Computed values

formula, space group, case, theory, remark, result
Au2Si, Fm-3m, -, OFR2, -, density of states within about 0.4 eV of the Fermi energy 0.376 states/eV per atom
La4Y4Sc, I4/mmm, -, OFR2, -, density of states within about 0.2 eV of the Fermi energy 1.755 states/eV per atom
Rb2TeBr6, I4/m, "S substituting for Br (1-fold site), 1 in 24", r2SCAN meta-GGA, -, total spin moment per cell 1 μB; largest local magnetic moment (spin contribution) 0.205 μB
La3Pd3Ge, Imm2, "(010) surface plane, 10.8 Å thick layer", DFT (PBEsol), -, density of states within about 0.2 eV of the Fermi energy 0.674 states/eV per atom
In2AlSb3, Pmmn, -, DFT (PBEsol), -, density of states within about 0.4 eV of the Fermi energy 0.347 states/eV per atom
MnGaB, Cmmm, -, DFT (PBEsol), -, B_0 183 GPa
V6RhCo, Pm-3, "neutral Co_V defect, vs. pure elements, 32 atoms/cell", DFT (PBEsol), -, defect formation enthalpy ΔH_f 0.4 eV
LuH2Br, -, "neutral Lu vacancy in a sheet, 32-atom cell", r2SCAN+rVV10, doubtful, electron work function 6.8 eV
Hf2TiTe6, R-3, -, DFT-LDA, doubtful: it includes the strain energy of another functional's geometry, heat of formation -0.7 eV atom⁻¹
Pd6S, P-31c, "neutral Pd_i defect, Pd-rich limit, 42-atom supercell", r2SCAN+SOC, doubtful: it includes the strain energy of another functional's geometry, defect formation enthalpy ΔH_f 2.8 eV
Zn3AsCl3, Pm, "neutral As_Cl defect (site 3 of 3), 28-atom simulation cell", vdW-DF-cx, "doubtful: the moment doesn't fit the electron count, so bands are partly filled on this k-mesh", total spin moment per cell 1.631 μB; largest local magnetic moment (spin contribution) 0.907 μB
inverse Heusler Mn2CoGe, F-43m, -, PBEsol+DMFT, -, largest screened d-shell local moment in the paramagnetic phase 2.792 μB; maximum equal-time d-shell moment 3.112 μB